Computed values

formula, space group, method, shortest Te–O bond length [angstrom], shortest Ir–O bond length [angstrom], shortest Ca–O bond length [angstrom]
CaIrTeO6, P-31c, DFT (r2SCAN), 1.95, 2.00, 2.38